First-principles data

crystal, space group, system, theory, remark, result
ordered FeI2.5Br0.5, Cm, -, DFT-HSE06, -, hole mass (harmonic mean over directions) 0.638 m_e; largest spin moment on one atom 3.989 μB
C4Cl3CoO4Ge, R3, P = 2 GPa, r2SCAN+rVV10, doubtful, hole mass (harmonic mean over directions) 6.321 m_e
monoclinic AgCNS, -, -, DFT-r2SCAN, -, hole mass (harmonic mean over directions) 1.358 m_e
Cs2NaFeBr6, Fm-3m, -, mBEEF, not the ground state; doubtful, hole mass (harmonic mean over directions) 1.522 m_e
TlAlPAs, Pmm2, -, DFT-r2SCAN, -, hole mass (harmonic mean over directions) 0.095 m_e
LiCaH3, Pm-3m, -, DFT-PBEsol, -, hole mass (harmonic mean over directions) 0.254 m_e; shear modulus (Hill average) 56.68 GPa; Young's modulus (Hill average) 123.9 GPa; elastic constant C11 137.5 GPa; elastic constant C12 7.26 GPa; elastic constant C44 51.65 GPa
Ba2SrSn2O7, I4/mmm, P = 5 GPa, MS2, doubtful, hole mass (harmonic mean over directions) 3.015 m_e
Mg2RuH6, Fm-3m, -, WC, doubtful, hole mass (harmonic mean over directions) 7.744 m_e